First-principles data

We ran ωB97X-D3(BJ) on an intermediate of the gas-phase ligand exchange Al(CH3CH(CH3)O)(CH3)2 + AlCl3 → Al(CH3CH(CH3)O)(CH3)Cl + Al(CH3)Cl2 (singlet, with both the old and the new bonds) and found that its Al-C distance (bond that the reaction breaks) is 2.16 Å, its Al-C Mayer bond order (bond that the reaction breaks) is 0.53, its Al-Cl distance (bond that the reaction breaks) is 2.24 Å, its Al-Cl Mayer bond order (bond that the reaction breaks) is 0.73, its Al-Cl distance (bond that the reaction forms) is 2.30 Å and its Al-Cl Mayer bond order (bond that the reaction forms) is 0.60. When an O atom (bonded to 2 In, 1 Ga and 1 Zn; 3.24 Å from the defect) at an O vacancy holding one H (charge +1; as H on metal; the missing O was bonded to 3 In; nearest metals In at 1.9 Å, In at 2.2 Å, In at 2.3 Å, Ga at 2.9 Å and Ga at 3.5 Å) in non-crystalline InGaZnO4 formed by cooling at 3 kelvin per picosecond is calculated with HSE06 on r²SCAN geometries (remark: such values missed their lab check; a learned potential made the glass; the sign means little, as η is near 1), the quadrupole coupling C_Q of ¹⁷O is -1.85 MHz. We ran RPBE//r²SCAN+rVV10 on the etch step (*Ge)2(*SiH)Ge(OH) + H2O(g) → (*Ge)2Ge(OH)2 + *SiH2 (H2O breaking the Ge-Si dimer bond) on Si0.5Ge0.5(100) (2×1) reconstruction with one H on each atom of the dimers (1.22 nm² cell) (remark: not checked against measurements; one random arrangement of the alloy) and found that its adsorption energy before reaction (negative if bound) is -0.06 eV and its reaction energy (from the separated reactants to the product) is 0.22 eV. We ran ωB97M-V//ωB97X-D3(BJ) on gaseous SbHBr (name: bromohydridoantimony) (remark: not checked against measurements) and found that its vertical ionization energy is 8.41 eV, its adiabatic ionization energy is 8.35 eV, its vertical electron affinity is 1.57 eV, its adiabatic electron affinity is 1.71 eV and its anion vertical detachment energy is 1.76 eV.